Simulation summary

HSE06 predicts that the point defect Ga_Ni (next to 4 B, 6 Co, 1 Fe and 4 Ni) in FeCo4Ni3B4 in Amm2, No. 38 (1 in 9) has a largest local magnetic moment (spin contribution) of 3.017 μB.
r2SCAN+rVV10 predicts that the point defect Nb_Ge⁰ in Nb3Ge2 in P4/mbm, No. 127 (30-atom cell) has a mean density of states in a window of roughly ±0.4 eV centred on E_F of 0.524 states/eV per atom.